DFT results

thermal ALD of Rh on Rh(111) from Rh(CH2CHCHCH2)Cp, then O2, then NH3, doses: 10 Pa for 2 s then 100 Pa for 10 s then 100 Pa for 10 s, with 5 s purges; a mean-field microkinetic model on RPBE//rev-vdW-DF2 (worse than guessing on published processes) (remark: this model missed its lab check; the precursor already loosens a ligand as it lands; the model has no sink for the precursor's carbon, so any that stays limits growth; no sign that the precursor is stable; near this end, the outcome rests on a by-product's vapour pressure, which is very unsure); highest temperature of the ALD window (scanned from 50 to 400 °C): 375 °C